| Crystal | Symmetry | System | experiment | Functional | Remark | Result |
|---|---|---|---|---|---|---|
| Zr4TiVN6 | P3m1 | - | - | SevenNet-0 (machine-learned potential) | - | bulk modulus B 255 GPa |
| ordered In$_{0.6}$Al$_{0.4}$P | I$\bar{4}$m2 | - | - | DFT (r2SCAN) | - | orientationally averaged effective hole mass (harmonic average) 0.272 m0 |
| MoLuN$_{3}$ | Ama2 | - | - | DFT (PBEsol) | - | bulk modulus B 139 GPa |
| Cs$_{5}$HBr$_{4}$ | I4/m | - | - | optPBE-vdW | - | formation energy from the elements -1.71 eV/atom |
| Ga$_{3}$AuSc$_{2}$ | P3m1 | - | - | PET-OMat-S (machine-learned potential) | - | Voigt–Reuss–Hill shear modulus 50.46 GPa; Young's modulus (Voigt–Reuss–Hill average) 126.9 GPa; elastic stiffness constant C$_{11}$ 164.6 GPa; elastic stiffness constant C$_{12}$ 78.25 GPa; elastic stiffness constant C$_{13}$ 47.34 GPa; elastic stiffness constant C$_{33}$ 125.1 GPa |
| ZrPdGe | P-62m | - | - | AM05 | - | cell volume per atom 16.8 Å3/atom |
| LuFrSe$_{2}$ | R$\bar{3}$m | - | - | DFT (r2SCAN) | - | formation energy from the elements -1.91 eV/atom |
| AgCsI$_{2}$ | P4/nmm | - | - | DFT (r2SCAN) | - | volumetric mass density 4.740 g/cc; ⟨d$_{NN}$⟩ 3.119 angstrom; cell parameter a 5.664 angstrom; unit-cell edge length c 10.80 angstrom; average distance from the I site to the atoms in its nearest-neighbour shell 2.973 angstrom |
| Sr3CaS4 | Cmmm | - | - | r2SCAN+D3(BJ)-ATM | - | cell volume per atom 26.1 Å3/atom |
| Zn3PdAg | C2/c | at 7.5 GPa | - | r2SCAN-L | - | D(E) averaged from about 0.2 eV below to about 0.2 eV above E$_{F}$ 0.279 states/eV per atom |
| BiCaO$_{2}$I | Cmcm | - | - | DFT (PBEsol) | doubtful: two programs disagree under PBEsol | orientationally averaged effective hole mass (harmonic average) 0.834 m0 |
| HfSrO$_{3}$ | R$\bar{3}$c | - | HfSrO3 (Pnma): formation enthalpy = -3.6969 eV/atom (298 K) | MACE-MPA-0 (machine-learned potential) | - | formation energy from the elements -3.55 eV/atom |